| Crystal | Space group | System | Method | Remark | Result |
|---|---|---|---|---|---|
| Ca2Al(SO4)2ClF2·4H2O(100) surface | I4/m | top layer O, then O2H2 | DFT-r2SCAN | - | occupied surface-state level above the bulk VBM 0.58 eV; azimuthally averaged tensile surface stress 0.8 N/m |
| Al(OH)2Br·2H2O(110) surface | C2/c | top layer H, then Br | r2SCAN+rVV10 | - | occupied surface-state level above the bulk VBM 0.53 eV; azimuthally averaged tensile surface stress 0.6 N/m |
| CaLa2Se4 | I-42d | (001) surface, ending in half a plane of La over 2 Se | r2SCAN+rVV10 | - | occupied surface-state level above the bulk VBM 0.19 eV; azimuthally averaged tensile surface stress 0.7 N/m |
| LaErS3 | P21/m | (10-3) surface, ending in S over Er, ErS, LaS and S | DFT-r2SCAN | 4f levels left out | occupied surface-state level above the bulk VBM 0.12 eV; azimuthally averaged tensile surface stress 0.8 N/m |
| Ba1 F6 Mg1 Ni1(10-10) surface | P-31c | top layer a half layer of Ba2F4, then MgNi | r2SCAN+U | - | occupied surface-state level above the bulk VBM 0.16 eV; lowest empty surface level below the bottom of the conduction band 0.84 eV; azimuthally averaged tensile surface stress 0.1 N/m |
| BaZnS2 | Pnma | (101) surface, ending in Zn over Ba | r2SCAN+rVV10 | - | occupied surface-state level above the bulk VBM 0.25 eV; azimuthally averaged tensile surface stress -0.1 N/m |
| BGO (Bi4Ge3O12) | - | (100) face, top layer a half layer of Ge, then 2 O | DFT-r2SCAN | - | occupied surface-state level above the bulk VBM 0.47 eV; lowest empty surface level below the bottom of the conduction band 0.93 eV; azimuthally averaged tensile surface stress -0.6 N/m |
| Bi3 Cu1 O6(110) surface | P2/m | top layer O, then O and BiO | DFT-r2SCAN | - | occupied surface-state level above the bulk VBM 0.30 eV; azimuthally averaged tensile surface stress 0.0 N/m |
| Cu1 K1 O2(100) surface | Cmcm | top layer Cu1 K1 O2, then Cu1 K1 O2 | DFT-r2SCAN | - | occupied surface-state level above the bulk VBM 0.58 eV; azimuthally averaged tensile surface stress -0.2 N/m |
| chondrodite Mg5Si2O8F2(10-2) surface | - | top layer F, then Mg | DFT-r2SCAN | - | occupied surface-state level above the bulk VBM 0.28 eV; lowest empty surface level below the bottom of the conduction band 0.75 eV; azimuthally averaged tensile surface stress -0.3 N/m |
| B2 Eu2 Ge1 O8(001) surface | Pbcn | top layer B, then a half layer of Ge, 2 O and O | DFT-r2SCAN | - | occupied surface-state level above the bulk VBM 0.13 eV; azimuthally averaged tensile surface stress -1.2 N/m |
| O8 Si1 Sn6(11-20) surface | P6_3mc | top layer 2 Sn, then O | DFT-r2SCAN | - | occupied surface-state level above the bulk VBM 0.29 eV; azimuthally averaged tensile surface stress -0.8 N/m |
| Cu3 Mo2 O9(010) surface | P-1 | top layer O, then O and Mo | DFT-r2SCAN | - | occupied surface-state level above the bulk VBM 0.14 eV; lowest empty surface level below the bottom of the conduction band 0.23 eV; azimuthally averaged tensile surface stress 0.3 N/m |
| LaInO3 | P63cm | (11-20) surface, ending in InO2 over La2O2 | DFT-r2SCAN | - | occupied surface-state level above the bulk VBM 0.33 eV; azimuthally averaged tensile surface stress 0.7 N/m |
| Cu2 O8 Sr5(101) surface | I4/mmm | top layer a half layer of O, then 2 Sr | DFT-r2SCAN | - | occupied surface-state level above the bulk VBM 0.33 eV; azimuthally averaged tensile surface stress 1.2 N/m |
| Co2 F8 Mg1 Sr1(10-1) surface | P2/m | top layer F, then F and 2 F | r2SCAN+U | - | occupied surface-state level above the bulk VBM 0.26 eV; azimuthally averaged tensile surface stress 1.0 N/m |